Task: estimate the Boltzmann equation in PET-OMAD (on a structure that the potential relaxed and DFT didn't) result for OsCl2 in Pnnm, orthorhombic (temperature: 300).
Answer: thermal-conductivity-weighted median phonon mean free path at 300 K from the BTE with a machine-learning interatomic potential 61.3 nm

Q: What does HSE06 give for Ba2B3S6Br in P-6, hexagonal?
A: The ε_inf is 3.40, the lowest optical phonon frequency ω_opt(Γ) is 42 1/cm and the highest zone-centre vibrational frequency including the LO shift is 974 1/cm.

Q: What does rev-vdW-DF2 give for SnAsI in Pnma, orthorhombic?
A: The total magnetic moment per atom is 0.00 μ_B/atom.

Q: What does r2SCAN+rVV10 give for Bi3SnIF in P-3m1, trigonal?
A: The D_calc is 7.58 g/cc, the energy above the convex hull of competing phases is 92 meV per atom, the cohesive energy is 2.90 eV atom⁻¹ and the DOS(E_F) is 0.10 per eV per atom.

Q: What does GGA-PBEsol give for rutile RuO2 (wavelength: 633, thickness: 200)?
A: The lowest principal plasma energy is 3.63 eV, the energy width ΔE of the transparent range above the lowest plasmon resonance is 0.00 eV, the reflectance at 633 nm is 68 %, the plasmonic quality factor −ε_1/ε_2 at 633 nm is 1.79, the CIE 1976 lightness (L*) is 60 and the a* is 43.

Q: What does r²SCAN give for CsCuHfS3 in Cmcm, orthorhombic?
A: The heat of formation is -1.49 eV atom⁻¹.

Q: What does r²SCAN give for Cu2SiSe4 in I-42m?
A: The total magnetic moment per atom is 0.00 μ_B/atom.

Q: What does r²SCAN give for PbBr4 in C2/m, monoclinic?
A: The heat of formation is -0.60 eV atom⁻¹.